Computed values

Calculations on intermetallic Zr2Co2Al (space group Immm, no. 71) with SevenNet-l3i5 (machine-learned potential) yield a lowest Γ-point phonon frequency excluding acoustic modes (imaginary reported as negative) of 90.73 cm^-1. Calculations on intermetallic Pt4Ni3 (space group R3, no. 146) with r²SCAN yield a unit-cell edge length a of 7.075 Å and a lattice parameter c of 6.580 Å. Calculations on a phosphorus atom occupying an antimony lattice site in Zr5Sb3Se (space group P63/mcm, no. 193) (1-in-12 replacement) with r²SCAN yield a unit-cell edge length a of 8.508 Å, a lattice parameter c of 6.101 Å, an average distance from the impurity site to the 13 nearest atoms of 3.156 Å and a per-atom volume change ΔV/V0 of -1.278 %. With HSE06, we obtain for W6Si3C2N (space group P2, no. 3) an average volume per atom of 12.9 Å³/atom. With PBEsol, we obtain for a neutral titanium antisite on the chromium site (next to 3 C and 3 N) in Cr2Ti4C3N3 (space group P3m1, no. 156) (48-atom host supercell, chemical potentials taken from the elemental phases) an E_form of -2.57 eV. With MACE-MPA-0 (machine-learned potential), we obtain for the (110) surface of Y3ScIn4 (space group P4/mmm) (5.1 Å film) a surface formation energy of 0.86 J m⁻². Calculations on LaSc5Al4 (space group P4/mmm) with vdW-DF3-opt2 (remark: doubtful: it includes the strain energy of another functional's geometry) yield a formation enthalpy of -0.37 eV per atom. Calculations on the palladium tin telluride Pd6Sn2Te (space group P-62m, no. 189) with r²SCAN yield a mean density of states in a window of roughly ±0.4 eV centred on EF of 0.350 states/eV per atom. Calculations on a neutral calcium antisite on the platinum site (5-fold site) in intermetallic Ca2Pt3CuAl4 (space group P-4m2, no. 115) (30-atom host supercell, chemical potentials taken from the elemental phases) with rev-vdW-DF2 (remark: doubtful: it includes the strain energy of another functional's geometry) yield an E_form of 4.19 eV. Calculations on the (101) surface of Rb2ZrCl4Br2 (space group I4/m) (17.9 Å film) with LDA yield an ionisation energy of 6.80 eV. Calculations on the yttrium tin germanide Y3Sn3Ge (space group Cmcm, no. 63) with PET-MAD-S 1.6 (machine-learned potential) (remark: doubtful: the cell and its end members may not have kept one structure) yield an enthalpy of mixing ΔH_mix from the Cmcm end members Y3Ge4 and Y3Sn4 of 39.10 meV atom⁻¹. With PBEsol, we obtain for a magnesium atom occupying a zirconium lattice site (8-fold site) in Zr3GeO8 (space group I-42m, no. 121) (1-in-6 replacement) a total spin moment ms of the cell of 1.999 μB and a largest on-site spin moment of 0.155 μB.